## AuBr6Cs2In (space group Fm-3m)
DFT-r2SCAN results
net spin moment: 0.00 μB/atom

## VCl2·H2O (space group Cmcm)
r2SCAN+rVV10 results
net spin moment: 0.00 μB/atom

## Li2PPt (space group P6_3/mmc)
DFT-r2SCAN results
net spin moment: 0.00 μB/atom

## YTe (yttrium monotelluride) (space group Cmcm)
DFT-PBE results
net spin moment: 0.00 μB/atom

## BaGe2Pd3 (space group P6/mmm)
DFT-r2SCAN results
net spin moment: 0.00 μB/atom

## KH4Cl5 (space group P4/nbm)
r2SCAN+rVV10 results
net spin moment: 0.00 μB/atom

## AlCoO4Sc (space group Imma)
r2SCAN+U results
net spin moment: 0.00 μB/atom

## Cs5InSn3 (space group P2_1/m)
DFT-r2SCAN results
net spin moment: 0.00 μB/atom

## cubic rubidium cadmium fluoride
PBE0 results
net spin moment: 0.00 μB/atom

## ISSm (space group Pca2_1)
DFT-PBE results
remark: 4f moments left out
net spin moment: 0.00 μB/atom

## LaMnN3Si (space group Cm)
DFT-HSE06 results
net spin moment: 0.00 μB/atom

## NaNO3 (sodium nitrate) (space group P-1)
DFT-r2SCAN results
net spin moment: 0.00 μB/atom

## B6Hf2U (space group P6/mmm)
DFT-PBE results
net spin moment: 0.00 μB/atom

## LaLuSe2 (space group Fd-3m)
DFT-r2SCAN results
net spin moment: 0.00 μB/atom

## Mg2Ni3Ta (space group P-3m1)
DFT-r2SCAN results
net spin moment: 0.00 μB/atom

## BaLiSe3Y (space group P2_1/m)
r2SCAN+rVV10 results
net spin moment: 0.00 μB/atom

## KPd3Pb2 (space group P6/mmm)
DFT-r2SCAN results
net spin moment: 0.00 μB/atom

## TaWZr (space group Imma)
DFT-PBE results
net spin moment: 0.00 μB/atom

## Se4S4 (selenium monosulfide) (space group P2/c)
r2SCAN+rVV10 results
net spin moment: 0.00 μB/atom

## CdI2 (cadmium iodide) (space group R-3m)
HSE06+D3 results
net spin moment: 0.00 μB/atom

## FeLa2N6Re (space group Fm-3m)
DFT-r2SCAN results
net spin moment: 0.31 μB/atom

## Ac6CoGeIn (space group Immm)
DFT-r2SCAN results
net spin moment: 0.00 μB/atom

## B2Li9Si2 (space group P-3m1)
DFT-PBE results
net spin moment: 0.00 μB/atom

## GdYB8 (space group Cmmm)
DFT-r2SCAN results
net spin moment: 0.00 μB/atom

## RbFeTe2 (space group I-4m2)
r2SCAN+rVV10 results
net spin moment: 0.00 μB/atom

## IrSrZn2 (space group R-3m)
DFT-r2SCAN results
net spin moment: 0.00 μB/atom

## Bi2BrCl (space group C2/m)
r2SCAN+rVV10 results
net spin moment: 0.00 μB/atom

## B2HNO2 (space group Cc)
DFT-HSE06 results
net spin moment: 0.00 μB/atom

## Fe3Mn4Ta (space group P-3m1)
DFT-r2SCAN results
remark: the magnetic order is undecided
net spin moment: 0.00 μB/atom

## beta-pyrochlore O6Os2Rb
DFT-PBE results
net spin moment: 0.00 μB/atom

## Cl2Cr2Cu2O7 (space group C2/m)
DFT-r2SCAN results
net spin moment: 0.00 μB/atom

## Cl6MnRb2Ti (space group C2/m)
DFT-HSE06 results
net spin moment: 0.00 μB/atom